DFT results

Calculations on the bcc W(110) / 12.3 N atoms per nm² / bcc W(110) junction (listed from the bottom up, close-packed rows parallel) with r²SCAN (remark: an idealized interface) yield a ⟨q_Bader⟩ of interlayer N of -1.52 e and a d_min(N-W) of 2.11 angstrom. With r²SCAN, we obtain for the fcc Rh(111) / 12.4 N atoms per nm² / fcc Rh(111) junction (listed from the bottom up, close-packed rows parallel, the two leads twinned) (remark: an idealized interface) a ⟨q_Bader⟩ of interlayer N of -0.81 e and a d_min(N-Rh) of 1.91 angstrom.